* S-substituted reconstructed clean monoclinic HfO₂(001), with 8.5 S per nm² on O sites, recoil ejection of HfS4 from the surface, kick along the outward normal to the entire HfS₄ group with the ligands it shares with neighbours, 2 Hf–O and 7 S–Hf surface bonds, Hf 1.38 Å beneath the top atom, cell area 1.06 nm², 0 K: r²SCAN (remark: not checked against measurements) frozen-atom removal energy (to take neutral HfS4 far away with every atom frozen) 20.45 eV